HSE06 gives the V_GaH_2 complex near the Al2O3/GaN(0001) interface (Ga-face GaN(0001)/Al2O3, interface no. 1, 3.4 Å on the GaN side) (remark: one site in one model; this method missed its lab check) a 14N isotropic hyperfine interaction at the main spin-bearing atom, charge state 0 of 33.7 MHz.

HSE06 predicts that a near-interface V_Ga for SiO2 on polar-face GaN (GaN side of interface 1, the Ga-face (0001) of GaN facing SiO2, 5.9 Å in, 4 N neighbours) (remark: one site in one model; this method missed its lab check) has a 14N isotropic hyperfine interaction at the main spin-bearing atom, charge state -2 of 37.9 MHz.